Calculated properties

crystal; space group; method; Vzz(Ba) [×10²¹ V/m²]; ηQ(Ba); magnitude of e²qQ/h at the Ba site [MHz]; Ba NQR frequency ν_NQR (highest line) [MHz]; Vzz(Ca) [×10²¹ V/m²]; ηQ(Ca)
BaCaWF7; P21/c; r²SCAN+U; 5.89; 0.79; 33.6; 18.5; 1.58; 0.69